Simulation summary

* B2 CaO, at 6 GPa: rSCAN mean electron mass 0.59 m_e; vs expt.: CaO (phase not stated) at ambient pressure: electron mass 0.68 m_e (700 to 800 K, polaron, Hall mobility)
* Tl$_2$ZnSnSe$_4$ [I-42m]: MS-PBEl mean electron mass 0.38 m_e
* Bi$_4$S$_3$Te$_3$ [Cm, no. 8], (0001)-plane biaxial strain: -3%: rev-vdW-DF2 (remark: doubtful: it relaxed to a cell whose proportions differ from the given one's by over 8%) mean electron mass 0.18 m_e
* SnHf$_4$S$_3$Se$_7$ [P3m1, no. 156]: r²SCAN+D3(BJ) mean electron mass 0.51 m_e
* scheelite NbLuO$_4$ [I4$_1$/a, no. 88]: SCAN mean electron mass 2.13 m_e
* alpha-KrF$_2$ [I4/mmm, no. 139], at 2 GPa: GLLB-SC (remark: doubtful: the differences between the cells may be largely numerical noise or rounding) mean electron mass 1.40 m_e
* K$_2$Sb$_2$SSe$_3$ [P1, no. 1], at 6 GPa: r2SCAN mean electron mass 0.31 m_e
* AgSr$_2$LiO$_4$ [P4/mmm, no. 123]: PBEsol mean electron mass 1.06 m_e
* Ag$_3$Rb$_2$CsAs$_2$ [R$\bar{3}$m, no. 166]: PBEsol mean electron mass 0.28 m_e
* AlHg$_2$RbTe$_4$ [I222, no. 23]: MGGAC mean electron mass 0.28 m_e
* R-phase FeBiO$_3$, +1.8% [1$\bar{1}$00]/[11$\bar{2}$0] shear strain: PBEsol mean electron mass 3.90 m_e
* CsMgAlP2 [C2/m]: PBEsol (remark: doubtful) mean electron mass 0.43 m_e
* AlNiTlF$_6$ [P312, no. 149], (0001)-plane biaxial strain: +1.2%: PBEsol mean electron mass 5.03 m_e
* orthorhombic benzene (C$_6$H$_6$), +2.25% biaxial (010) strain at constant perpendicular cell length: HSE06+D3(BJ) (remark: doubtful: the cell isn't fully relaxed) mean electron mass 1.82 m_e
* Li2MgZnN2 [R3m]: HSEsol mean electron mass 0.23 m_e
* chalcopyrite AlCuS$_2$ [I$\bar{4}$2d, no. 122]: r2SCAN mean electron mass 0.43 m_e; vs expt.: electron mass 0.12 m_e (single crystal, exciton reflectivity analysis)